Crystal	Symmetry	Case	Method	Nitrogen adsorption energy calculated with the RPBE functional [eV]
NiAs-type manganese antimonide	P6₃/mmc, No. 194	(112̄0) face	RPBE	0.31
Y₄BSe₃	Cmmm, No. 65	(201) face	RPBE	-1.91
TiZnAl₂	P4/mmm, No. 123	(111) face	RPBE	-1.35
Sc₃Ti₅N₈	R3̄m, No. 166	(011̄2) face	RPBE	1.22
Zr₂₃S₃₂	P1, No. 1	(001) face	RPBE	0.54
Cr2GaC	P63/mmc	(10-10) surface	RPBE	-0.22
Y₃Si₂	P4/mbm, No. 127	(001) face	RPBE	-2.21
La₆Fe₉Al₄As	I4/mcm, No. 140	(001) face	RPBE	-2.30